With r2SCAN+rVV10, we obtain for AsS$_{4}$Tl$_{3}$ [Pnma] a bulk modulus of 23 GPa. With r2SCAN+U, we obtain for Ag$_{2}$Co$_{3}$O$_{14}$P$_{4}$ [P-1] an energy of formation of -1.96 eV per atom. With HSE, we obtain for TlMnFe2Cl8 [P1] a computed least direct gap of 1.53 eV and a computed band gap with spin-orbit coupling of 1.50 eV. With r²SCAN, we obtain for Ba$_{2}$GeLi$_{4}$Si [Pmm2] a mean Bader charge (Li) of 0.84 e, a mean Bader charge (Ba) of 1.12 e, a mean Bader charge (Ge) of -2.78 e and a mean Bader charge (Si) of -2.82 e. Calculations on Cu$_{4}$Ga$_{3}$La$_{2}$Pd [P-4m2] with r²SCAN yield a permittivity at 633 nm (ε1) of -8.8 and a permittivity at 633 nm (ε2) of 15. Calculations on Tb5Au2Bi [I4/mcm] with r²SCAN yield a nearest neighbours (Tb–Au) of 3.01 Å and a nearest neighbours (Tb–Bi) of 3.28 Å. With r2SCAN+U, we obtain for Cu$_{2}$F$_{6}$Sr [C2/m] a mean Bader charge (Sr) of 1.76 e, a mean Bader charge (Cu) of 1.44 e and a mean Bader charge (F) of -0.77 e. With r²SCAN, we obtain for InMg$_{3}$Sn$_{4}$Sr$_{2}$ [P-4m2] a resistivity times mean free path along worst axis of 796 ×10⁻¹⁶ Ω m². With r2SCAN+U, we obtain for MgNiMn3O8 [R-3m] a volume of 10.8 Å³ per atom. With r²SCAN, we obtain for AlMn$_{2}$Pt$_{5}$ [Pbam] a volume of 14.8 Å³ per atom. With r²SCAN, we obtain for CoRhTi$_{2}$ [Fm-3m] a nearest neighbours (Ti–Co) of 2.64 Å and a nearest neighbours (Ti–Rh) of 2.64 Å. With r²SCAN, we obtain for Ca$_{7}$Sr$_{6}$ [R-3m] a net moment of 0.04 μB per atom. With r²SCAN, we obtain for Ba$_{4}$CaO$_{15}$Zr$_{5}$ [Cmmm] a volume of 14.7 Å³ per atom. Calculations on Pd$_{2}$Pt$_{5}$V [Pbam] with r²SCAN yield a quadrupole coupling size (Pd) of 41.3 MHz and a highest NQR line (Pd) of 12.4 MHz. With r²SCAN, we obtain for CdO$_{3}$Pb [Pnma] a bulk over shear modulus of 2.82, a longitudinal sound speed of 4.86 km/s, a transverse sound speed of 2.38 km/s, a mean sound speed of 2.68 km/s, a Debye temperature of 336 K and a minimum lattice thermal conductivity of 0.95 W/(m K). With r²SCAN, we obtain for La$_{5}$Ru$_{2}$ [C2/c] a shear modulus of 14.1 GPa, a Young's modulus of 37.8 GPa, a Poisson ratio of 0.34, a density of 7.06 g/cm³, a hydrostatic bulk modulus of 39.2 GPa and a universal anisotropy index of 0.37. Calculations on GaIn$_{5}$S$_{6}$ [P2$_{1}$/m] with r²SCAN yield a mean Bader charge (In) of 1.06 e, a mean Bader charge (Ga) of 0.66 e and a mean Bader charge (S) of -0.99 e. With r²SCAN, we obtain for MnSb$_{2}$Ti$_{5}$ [I4/mcm] a states at Fermi level with spin-orbit coupling of 0.92 per eV per atom. Calculations on FeMg$_{14}$NiO$_{16}$ [P4/mmm] with r2SCAN+U yield a field gradient Vzz (Ni) of 0.187 ×10²¹ V/m², a field gradient's asymmetry (Ni) of 0.00, a quadrupole coupling size (Ni) of 0.734 MHz, a highest NQR line (Ni) of 0.367 MHz, a field gradient Vzz (Fe) of 18.8 ×10²¹ V/m² and a field gradient's asymmetry (Fe) of 0.00. Calculations on Au$_{7}$Ga$_{2}$Zn$_{2}$ [C2/m] with r²SCAN yield a states at Fermi level with spin-orbit coupling of 0.27 per eV per atom. With r²SCAN, we obtain for AlVW [Cmcm] a unscreened plasma energy of free electrons of 4.34 eV, a least unscreened plasma energy over polarisations of 3.88 eV, a lowest plasmon of 21.78 eV, a sunlight absorbed by an opaque piece of 41 %, a daylight through a 10 nm film of 16 % and a width of hyperbolic range of 0.00 eV. With r²SCAN, we obtain for Sr5IrAg [C2/c] a resistivity times mean free path along worst axis of 66.1 ×10⁻¹⁶ Ω m². Calculations on PdSi$_{2}$SrZn [I-4m2] with r²SCAN yield an interband ε2 (0.5 eV) of 24, an interband ε2 (0.75 eV) of 26, an interband ε2 (1 eV) of 20, an interband ε2 (1.25 eV) of 12, an interband ε2 (1.5 eV) of 8.9 and an interband ε2 (2 eV) of 9.0. With r²SCAN, we obtain for ZnGaON [Pmc21] a mean Bader charge (Zn) of 1.18 e, a mean Bader charge (Ga) of 1.74 e, a mean Bader charge (O) of -1.32 e and a mean Bader charge (N) of -1.60 e.